{"formula": "F-43m InAs host with oxygen incorporated at 3.7% of the arsenic lattice positions (6.6×10²⁰ cm⁻³)", "case": "periodic array of neutral dopants, at the undoped r2SCAN+rVV10 lattice, no spin-orbit coupling", "xc": "LAK on r2SCAN geometries", "remark": "not checked against measurements; its carriers are neither clearly free nor bound", "ΔE_VBM (doped minus undoped, host cores aligned) [eV]": -0.054, "unfolded spectral weight of the valence band maximum [%]": 92, "O character at the top of the valence band [%]": 0.8}
{"formula": "R3m-structured InGaZnO4 with 7.7×10²⁰ Sn atoms per cubic centimeter in place of 6.25% of its In atoms", "case": "crystal with Ga and Zn in separate layers, periodic array of neutral dopants, at the undoped r2SCAN lattice, no spin-orbit coupling", "xc": "LAK on r2SCAN geometries", "remark": "not checked against measurements", "ΔE_VBM (doped minus undoped, host cores aligned) [eV]": 0.007, "unfolded spectral weight of the valence band maximum [%]": 100, "Sn character at the top of the valence band [%]": 0.0, "EC(doped) − EC(undoped) with the host cores aligned [eV]": -0.069, "spectral weight retained by the conduction band edge [%]": 99, "Sn-projected weight of the conduction-band edge [%]": 2.5}
{"formula": "InP (F-43m) with Si on 6.25% of the In sites (1.2×10²¹ cm⁻³)", "case": "periodic array of neutral dopants, at the undoped r2SCAN+rVV10 lattice, no spin-orbit coupling", "xc": "HSE06 on r2SCAN geometries", "remark": "not checked against measurements", "ΔE_VBM (doped minus undoped, host cores aligned) [eV]": -0.110, "unfolded spectral weight of the valence band maximum [%]": 93, "Si character at the top of the valence band [%]": 0.6, "EC(doped) − EC(undoped) with the host cores aligned [eV]": -0.230, "spectral weight retained by the conduction band edge [%]": 94, "Si-projected weight of the conduction-band edge [%]": 3.7}
{"formula": "F-43m InP host with tin incorporated at 1.56% of the indium lattice positions (3.1×10²⁰ cm⁻³)", "case": "periodic array of neutral dopants, at the undoped r2SCAN+rVV10 lattice, no spin-orbit coupling", "xc": "r²SCAN", "remark": "not checked against measurements", "ΔE_VBM (doped minus undoped, host cores aligned) [eV]": -0.019, "unfolded spectral weight of the valence band maximum [%]": 99, "Sn character at the top of the valence band [%]": 0.2, "EC(doped) − EC(undoped) with the host cores aligned [eV]": -0.068, "spectral weight retained by the conduction band edge [%]": 94, "Sn-projected weight of the conduction-band edge [%]": 2.8}
{"formula": "P-substituted SiGe (F-43m, Ge-site dopant fraction 6.25%, dopant concentration 1.5×10²¹ cm⁻³)", "case": "ordered alloy, periodic array of neutral dopants, at the undoped r2SCAN lattice, no spin-orbit coupling", "xc": "HSE06 on r2SCAN geometries", "remark": "not checked against measurements", "ΔE_VBM (doped minus undoped, host cores aligned) [eV]": -0.113, "unfolded spectral weight of the valence band maximum [%]": 97, "P character at the top of the valence band [%]": 2.3, "EC(doped) − EC(undoped) with the host cores aligned [eV]": -0.138, "spectral weight retained by the conduction band edge [%]": 97, "P-projected weight of the conduction-band edge [%]": 5.6}
{"formula": "4H-SiC (space group P6₃mc) in which Al replaces 6.25% of the C atoms (3.0×10²¹ cm⁻³)", "case": "periodic array of neutral dopants, site beside 4 Si (hexagonal), at the undoped r2SCAN lattice, site symmetry 3m, no spin-orbit coupling", "xc": "r²SCAN", "remark": "not checked against measurements; another form is close in energy, and other methods may prefer it", "ΔE_VBM (doped minus undoped, host cores aligned) [eV]": -0.275, "unfolded spectral weight of the valence band maximum [%]": 70, "Al character at the top of the valence band [%]": 0.3, "valence band edge spin splitting (minority minus majority) [eV]": 0.002}
{"formula": "Ga-doped Ge (Fd-3m, 2.0×10²⁰ cm⁻³, 0.463 at.% substitutional Ga)", "case": "periodic array of neutral dopants, at the undoped r2SCAN lattice, no spin-orbit coupling, conduction band edge taken at L", "xc": "r²SCAN", "remark": "not checked against measurements", "ΔE_VBM (doped minus undoped, host cores aligned) [eV]": 0.030, "unfolded spectral weight of the valence band maximum [%]": 99, "Ga character at the top of the valence band [%]": 0.8, "EC(doped) − EC(undoped) with the host cores aligned [eV]": 0.019, "spectral weight retained by the conduction band edge [%]": 99, "Ga-projected weight of the conduction-band edge [%]": 0.3}
{"formula": "C2/m β-Ga2O3 with 4.17% Mo-for-Ga substitution (1.6×10²¹ dopants per cm³)", "case": "periodic array of neutral dopants, site beside 6 O, at the undoped r2SCAN lattice, no spin-orbit coupling", "xc": "TASK on r2SCAN geometries", "remark": "not checked against measurements", "ΔE_VBM (doped minus undoped, host cores aligned) [eV]": -0.036, "unfolded spectral weight of the valence band maximum [%]": 98, "Mo character at the top of the valence band [%]": 0.1, "valence band edge spin splitting (minority minus majority) [eV]": 0.013, "EC(doped) − EC(undoped) with the host cores aligned [eV]": 0.124, "spectral weight retained by the conduction band edge [%]": 96}
{"formula": "Al-substituted 3C-SiC (F-43m, 0.926% of the C sublattice, dopant concentration 4.5×10²⁰ cm⁻³)", "case": "periodic array of neutral dopants, at the undoped r2SCAN lattice, no spin-orbit coupling", "xc": "r²SCAN", "remark": "not checked against measurements", "ΔE_VBM (doped minus undoped, host cores aligned) [eV]": -0.068, "unfolded spectral weight of the valence band maximum [%]": 87, "Al character at the top of the valence band [%]": 0.4, "valence band edge spin splitting (minority minus majority) [eV]": 0.007, "EC(doped) − EC(undoped) with the host cores aligned [eV]": 0.010, "spectral weight retained by the conduction band edge [%]": 98}
{"formula": "Si (Fd-3m) with Ge on 0.463% of the Si sites (2.3×10²⁰ cm⁻³)", "case": "periodic array of neutral dopants, at the undoped r2SCAN lattice, no spin-orbit coupling", "xc": "r²SCAN", "remark": "not checked against measurements; the relaxation didn't fully converge", "ΔE_VBM (doped minus undoped, host cores aligned) [eV]": 0.003, "unfolded spectral weight of the valence band maximum [%]": 100, "Ge character at the top of the valence band [%]": 0.8, "EC(doped) − EC(undoped) with the host cores aligned [eV]": 0.001, "spectral weight retained by the conduction band edge [%]": 100, "Ge-projected weight of the conduction-band edge [%]": 0.5}
{"formula": "N-substituted SiGe (F-43m, Ge-site dopant fraction 6.25%, dopant concentration 1.5×10²¹ cm⁻³)", "case": "ordered alloy, periodic array of neutral dopants, at the undoped r2SCAN lattice, site symmetry 3m, no spin-orbit coupling", "xc": "HSE06 on r2SCAN geometries", "remark": "not checked against measurements; another form is close in energy, and other methods may prefer it", "ΔE_VBM (doped minus undoped, host cores aligned) [eV]": -0.092, "unfolded spectral weight of the valence band maximum [%]": 79, "N character at the top of the valence band [%]": 2.8, "valence band edge spin splitting (minority minus majority) [eV]": -0.043, "EC(doped) − EC(undoped) with the host cores aligned [eV]": -0.072, "spectral weight retained by the conduction band edge [%]": 52}
{"formula": "Mo-site-doped 2H-MoS2 (P63/mmc) with an atomic ratio V/(Mo + V) of 4.17% (7.7×10²⁰ cm⁻³)", "case": "bulk layered crystal, periodic array of neutral dopants, at the undoped r2SCAN+rVV10 lattice, no spin-orbit coupling", "xc": "r2SCAN on r2SCAN+rVV10 geometries", "remark": "not checked against measurements", "ΔE_VBM (doped minus undoped, host cores aligned) [eV]": 0.086, "unfolded spectral weight of the valence band maximum [%]": 97, "V character at the top of the valence band [%]": 5.5, "EC(doped) − EC(undoped) with the host cores aligned [eV]": 0.040, "spectral weight retained by the conduction band edge [%]": 98, "V-projected weight of the conduction-band edge [%]": 0.9}